DFT results

Pb<sub>4</sub>As<sub>3</sub> [#166]
functional: rev-vdW-DF2
density: 8.68 g/cm³
energy above competing phases: 11 meV/atom
states at Fermi level: 0.35 per eV per atom

LaSr<sub>2</sub>SbO<sub>6</sub> [#14], wavelength: 193, thickness: 1000, diameter: 30, bias: 2, gap: HSE06, bands: hse06
functional: HSE06, with r2SCAN's spin-orbit correction
calculated band gap in the photodiode: 5.59 eV

L12 Fe3Pt [Pm-3m]
functional: r2SCAN, with independent particles
film's extinction coefficient k at 365 nm: 3.20
film's refractive index n at 365 nm: 2.25

scheelite VScO<sub>4</sub>, element: O
functional: harmonic phonons in HSE06 (as a correction to r2SCAN's)
root-mean-square displacement of O along one axis at 0 K by HSE06: 0.0562 Å
root-mean-square displacement of O along one axis at 298 K by HSE06: 0.083 Å

PbBaCl<sub>2</sub>F<sub>2</sub> [#129]
functional: r2SCAN+rVV10
density: 5.85 g/cm³
energy above competing phases: 13 meV/atom
cohesive energy: 4.51 eV/atom

SrSc2F8 [C2/m]
functional: r²SCAN
energy of formation: -4.3 eV/atom

Ta<sub>5</sub>Ge<sub>3</sub> [#140]
functional: r²SCAN
plasma frequency along a: 4.03 eV
plasma frequency along b: 4.03 eV
plasma frequency along c: 3.76 eV

Sb2TeSe2 [R3m]
functional: r2SCAN+rVV10
bulk modulus: 34 GPa